Simulation summary

## the gas-phase dissociative ionization e⁻ + AlMe2(NH3) → AlMe2 + NH3⁺ + 2 e⁻
ωB97M-V//ωB97X-D3(BJ) results
remark: not checked against measurements
Eth (thermochemical, 0 K): 10.91 eV

## wurtzite gallium(III) nitride in #186, Ga on the N site (GaN), charge 0, spin 1, about C3v symmetry, nucleus: Ga with 4 Ga at 2.22 to 2.31 Å, part of the defect and with the most spin
r2SCAN on HSE06 geometries results
remark: the isotropic part lacks core polarization; in a test radical the isotropic part was over 25% off the all-electron value
Fermi contact term for ⁶⁹Ga: -95.8 MHz
b(⁶⁹Ga) (axial hf term, A∥ = a + 2b): -69.3 MHz

## the reaction IrF6* → IrF5* + F* on Ir(111) precovered with 3.9 NH per nm², 1.03 nm² cell
harmonic transition-state theory on rev-vdW-DF2 results
remark: this method missed its lab check on clean surfaces' barriers; the layer has a lower arrangement that the search missed; the barrier may be far too high, as the path may not begin at the reactant's lowest pose; the search may have missed a lower arrangement of the layer; may be too fast, as any rise to the separated fragments isn't counted
base-10 logarithm of the forward reaction rate constant in s⁻¹ at 200 °C: 8.0
base-10 logarithm of the forward reaction rate constant in s⁻¹ at 300 °C: 8.8
base-10 logarithm of the forward reaction rate constant in s⁻¹ at 400 °C: 9.3
decadic logarithm of the reactive sticking coefficient at 300 °C in the absence of blocking by the layer: 0.0

## free-standing (001) slab of nonpolar orthorhombic (Pbcn) Hf0.5Zr0.5O2 with 6 cation layers, indices defined for lattice constants 5.0, 5.7, 5.2 Å, hafnium and zirconium occupying alternate planes, double-sided adsorption with 1 H2O per side in a 28 Å² cell
HSE06 on r2SCAN+rVV10 geometries results
remark: not checked against measurements; sensitive to the arrangement of H; the k-mesh can miss a band edge
mean IE of the two faces: 7.24 eV
χ (mean of both faces): 1.45 eV
computed electronic band gap (counting any surface states): 5.8 eV

## atomic oxygen adsorbed on the Mo(110) surface at a cyclopentadienyl precoverage of 1.7 nm⁻², A = 1.75 nm²
rev-vdW-DF2 results
remark: this method missed its lab check on clean surfaces; the clean surface's cell may differ in width
ΔΔE_ads vs. clean surface (positive = weaker binding): -0.01 eV

## F-for-Se substitution in a freestanding 1T-phase SnSe2 monolayer
rev-vdW-DF2 results
remark: depends on the cell's size; a lower bound, as the guest's own compounds aren't counted; not checked against measurements
E_f (q = 0, Sn-rich, μ_F from F2 gas): -3.07 eV
E_f (q = 0, Se-rich, μ_F from F2 gas): -2.66 eV

## bare W(110), reaction HfCp2Cl2 → Hf(C5H5)2Cl* + Cl* (HfCp2Cl2 = dichlorobis(cyclopentadienyl)hafnium) at a full inhibitor layer of butanethiol (bound by BuSH → C4H9* + S* + ½ H2; 2.7 per nm²), less one molecule per cell,, 1.48 nm² cell
optB88-vdW//r2SCAN+rVV10 results
remark: not checked against measurements; other bonds change too; the inhibitors move aside, over an unknown barrier
reaction energy to the adsorbed products, relative to the separated reactants: -0.93 eV

## gas-phase ion-pair formation e⁻ + Mo(MeCp)(NO) → Mo(MeCp)⁺ + NO⁻ + e⁻
B2GP-PLYP-D3(BJ)//ωB97X-D3(BJ) results
remark: not checked against measurements; a ground state's spin is unsure; spin-contaminated
Eth (thermochemical, 0 K): 8.71 eV

## a free-standing (01-12) film of 10 cation layers cut from α (corundum, R-3c) Al2O3, indexed on a 4.8 × 4.8 × 13.0 Å cell, bare
r2SCAN+rVV10 results
remark: not checked against measurements
mean Bader charge of the cations in cation layer 1, counted inward from the surface and averaged over the two faces: 2.50 e
mean Bader charge of the cations in cation layer 2, counted inward from the surface and averaged over the two faces: 2.51 e
mean Bader charge of the cations in cation layer 3, counted inward from the surface and averaged over the two faces: 2.52 e
mean Bader charge of the cations in cation layer 4, counted inward from the surface and averaged over the two faces: 2.52 e
mean Bader charge of the cations in cation layer 5, counted inward from the surface and averaged over the two faces: 2.52 e

## am-SiO2 with a surface concentration of 4.1 Si-CH3 moieties per nm², N atom (in a molecule with no bond to the surface; bonded to H, N and C; donating an H bond to O) of intact adsorbed benzotriazole, 0.69 nm⁻² coverage
HSE06 ΔSCF on r2SCAN+rVV10 geometries results
remark: not checked against measurements; one small patch, and a learned potential made the glass
core-level N 1s binding-energy shift (relative to N bonded to H, C and N in gaseous benzotriazole): -1.51 eV

## gas-phase dissociative electron attachment e⁻ + Mo(tBu)F5 → Mo(tBu)F4⁻ + F
PBE0-D3(BJ)//ωB97X-D3(BJ) results
remark: not checked against measurements
Eth (thermochemical, 0 K): 0.62 eV

## pair of neutral K and Hf atoms in vacuum, lowest state found, head-on (180° c.m. scattering), c.m. energies
scalar-relativistic r2SCAN results
remark: not checked against measurements
internuclear separation at closest approach for E = 300 eV: 0.835 Å
internuclear separation at closest approach for E = 1000 eV: 0.599 Å
internuclear separation at closest approach for E = 3000 eV: 0.4262 Å